* Ta3B4 (space group Immm), spin-orbit: if heavy: the Boltzmann equation for a metal (r2SCAN, scaled by Ziman's formula, with PBEsol's spin-orbit correction) phonon-limited resistivity at 77 K by Ziman's formula in r2SCAN, with any correction for spin-orbit coupling 1.19 μΩ cm
* KCuS2 (space group No. 63), element: Cu: harmonic phonons in HSE06 (as a correction to r2SCAN's) root-mean-square displacement of Cu along one axis at 0 K by HSE06 0.0497 Å, root-mean-square displacement of Cu along one axis at 298 K by HSE06 0.145 Å
* K2PdTe (space group Cmcm): hybrid DFT (HSE06) theoretical band gap 1.48 eV
* RbK2InAs2 (space group Cmce): r2SCAN+rVV10 lattice thermal conductivity in its best direction at 300 K by the Boltzmann equation in r2SCAN 1.00 W/(m K)